Simulation summary

## SrHf(BO₃)₂ (R3̄, no. 148)
PBE0 results
calculated smallest valence-to-conduction band separation at the same k-point: 7.91 eV
theoretical density: 5.23 g/cc
decomposition energy (negative if stable): -14 meV atom⁻¹

## Ba₃Ga₂O₆ (I4/mmm, no. 139)
HSE06 hybrid DFT results
calculated smallest valence-to-conduction band separation at the same k-point: 2.94 eV
calculated band gap with SOC: 2.42 eV